Q: What does r²SCAN+rVV10 give for a neutral nickel-on-antimony antisite defect (NiSb) in half-Heusler NiScSb (24-atom cell) (remark: doubtful)?
A: The net spin moment of the cell is 1 μB and the largest spin moment on one atom is 0.845 μB.

Task: estimate the AM05 result for a substitutional antimony impurity at the sulfur site (SbS) (site 4 of 4) in SnZrS$_{4}$ [P3m1] (1 in 16) (remark: doubtful: the moment doesn't fit the electron count, so bands are partly filled on this k-mesh).
Answer: net spin moment of the cell 0.592 μB and largest spin moment on one atom 0.138 μB

Task: estimate the PBEsol result for a neutral vacancy on the nitrogen sublattice (VN) (next to 3 Ge) in Ge$_{3}$Si$_{3}$N$_{8}$ [P$\bar{6}$] (28-atom cell).
Answer: net spin moment of the cell 1 μB and largest spin moment on one atom 0.084 μB

Q: What does LDA give for a substitutional arsenic impurity at the selenium site (AsSe) in CdMg$_{2}$Se$_{2}$S [Cmc2$_{1}$] (25% As)?
A: The net spin moment of the cell is 0.971 μB and the largest spin moment on one atom is 0.658 μB.

Task: estimate the PBE+D3 result for a neutral Cu interstitial in Al3P2As [P3m1] (24-atom cell) (remark: doubtful).
Answer: net spin moment of the cell 0.187 μB and largest spin moment on one atom 0.056 μB

Task: estimate the revPBE+D3(BJ) result for a substitutional cadmium impurity at the indium site (CdIn) in Ga$_{3}$InSe$_{3}$S [P3m1] (under +2% of biaxial strain in the (0001) plane (on the ordered crystal's own axes), 1 in 4) (remark: doubtful).
Answer: net spin moment of the cell 0.000 μB and largest spin moment on one atom 0.000 μB

Q: What does vdW-DF-cx give for a substitutional niobium impurity at the hafnium site (NbHf) in SnHfS$_{3}$Se [P3m1] (1 in 4) (remark: doubtful)?
A: The net spin moment of the cell is 0.009 μB and the largest spin moment on one atom is 0.005 μB.

Task: estimate the PBE result for a substitutional tellurium impurity at the antimony site (TeSb) in Al$_{5}$As$_{4}$Sb [I$\bar{4}$] (1 in 4) (remark: doubtful).
Answer: net spin moment of the cell 0.116 μB and largest spin moment on one atom 0.002 μB